DFT results

gas-phase reaction GaH2(NMe2) → GaH3 + MeN=CH2
functional: transition-state theory on ωB97M(2)//PBE0-D3(BJ)
remark: not checked against measurements
log10 of the high-pressure rate constant in s⁻¹ (200 °C): -5.1
log10 of the high-pressure rate constant in s⁻¹ (300 °C): -1.8
log10 of the high-pressure rate constant in s⁻¹ (400 °C): 0.5

gas-phase reaction AlMe2(NHtBu) → AlMe2(NH2) + Me2C=CH2
functional: transition-state theory on CCSD(T)//PBE0-D3(BJ)
remark: not checked against measurements
log10 of the high-pressure rate constant in s⁻¹ (200 °C): -20.4
log10 of the high-pressure rate constant in s⁻¹ (300 °C): -14.4
log10 of the high-pressure rate constant in s⁻¹ (400 °C): -10.2

the gas-phase reaction Zn(nPr)2 → ZnH(nPr) + propene
functional: transition-state theory on ωB97M(2)//PBE0-D3(BJ)
remark: not checked against measurements
log10 of the high-pressure rate constant in s⁻¹ (200 °C): -7.0
log10 of the high-pressure rate constant in s⁻¹ (300 °C): -3.4
log10 of the high-pressure rate constant in s⁻¹ (400 °C): -0.9

gas-phase reaction BH2(NEtMe) → BH2(NHMe) + C2H4
functional: transition-state theory on ωB97M(2)//PBE0-D3(BJ)
remark: not checked against measurements
log10 of the high-pressure rate constant in s⁻¹ (200 °C): -27.2
log10 of the high-pressure rate constant in s⁻¹ (300 °C): -19.9
log10 of the high-pressure rate constant in s⁻¹ (400 °C): -14.8

gas-phase reaction Mo(O)HF2 → MoOF + HF
functional: transition-state theory on PBE0-D3(BJ)//ωB97M-V
remark: not checked against measurements; the products need a change of spin
log10 of the high-pressure rate constant in s⁻¹ (200 °C): -11.4
log10 of the high-pressure rate constant in s⁻¹ (300 °C): -7.0
log10 of the high-pressure rate constant in s⁻¹ (400 °C): -4.0

the gas-phase reaction SiH3(NEtMe) → SiH2 + HNEtMe
functional: transition-state theory on CCSD(T)//PBE0-D3(BJ)
remark: not checked against measurements
log10 of the high-pressure rate constant in s⁻¹ (200 °C): -17.4
log10 of the high-pressure rate constant in s⁻¹ (300 °C): -12.1
log10 of the high-pressure rate constant in s⁻¹ (400 °C): -8.3

gas-phase reaction SiMe3(O2CH) → SiHMe3 + CO2
functional: transition-state theory on r²SCAN-D4//PBE0-D3(BJ)
remark: not checked against measurements
log10 of the high-pressure rate constant in s⁻¹ (200 °C): -10.7
log10 of the high-pressure rate constant in s⁻¹ (300 °C): -6.5
log10 of the high-pressure rate constant in s⁻¹ (400 °C): -3.6

the gas-phase reaction Si(OiPr)4 → SiH(OiPr)3 + Me2CO
functional: transition-state theory on ωB97M-V//PBE0-D3(BJ)
remark: not checked against measurements
log10 of the high-pressure rate constant in s⁻¹ (200 °C): -19.5
log10 of the high-pressure rate constant in s⁻¹ (300 °C): -13.7
log10 of the high-pressure rate constant in s⁻¹ (400 °C): -9.6